Computed values

Q: What does optB88-vdW//rev-vdW-DF2 give for *CH3C(C)CH3 → *CH3C(C)CH2 + *H over Ru(10-15) (remark: the same calculation in rev-vdW-DF2 missed its lab check)?
A: The activation barrier relative to the adsorbed reactant is 0.07 eV.

Q: What does rev-vdW-DF2 give for *CH3CH2I → *CH2CH2I + *H over Mo(110) (remark: this method missed its lab check; the path may rise further; only an estimate, as no saddle converged; further bonds break past the saddle; the top lies below the separated reactants or products)?
A: The activation barrier relative to the adsorbed reactant is 0.05 eV and the transition-state energy relative to the gas-phase reactant is -1.35 eV.